Calculated properties

| Crystal | Symmetry | System | Theory | Remark | Result |
|---|---|---|---|---|---|
| α-pentatantalum trisilicide | - | - | DFT (r2SCAN) | - | middle principal plasma frequency normalised by the highest 0.85; total solar absorptance of a smooth, flat surface 44 %; visible light transmission (VLT) at 10 nm film thickness 20 %; −ε<sub>1</sub>/ε<sub>2</sub> at 250 nm 0.00; spectral reflectance at 250 nm 44 %; reflectance contrast between polarisations at 250 nm 0 points |
| LaTiSbO<sub>6</sub> | P312, No. 149 | (0001) surface | DFT (r2SCAN) | perhaps lowered by a distortion | specific surface energy 1.2 J m-2 |